Calculated properties

Q: What does r²SCAN give for Ag3 Zn5 [Cmmm, No. 65]?
A: The ⟨V_Bader⟩(Ag) is 17.7 Å³ and the ⟨V_Bader⟩(Zn) is 13.7 Å³.